First-principles data

Mg_i in monoclinic ZrO2 was studied in DD-RSH-CAM (remark: a lower state may be missing; a charge may not be stable; this method missed its lab check on levels), where its ZPL for capture of a valence-band hole (initial charge state +1) equals 5.42 eV, its reorganisation energy λ for hole capture by a centre of charge +1 equals 0.98 eV, its mean phonon energy ħω for hole capture at q = +1 equals 72 meV, its lower bound on the electron–phonon coupling strength (Huang–Rhys S) for hole capture at defect charge +1 equals 13.6, its classical barrier for nonradiative hole capture in charge state +1 equals 4.99 eV and its photoluminescence peak energy for radiative recombination of a valence-band hole with the defect in charge state +1 equals 4.43 eV.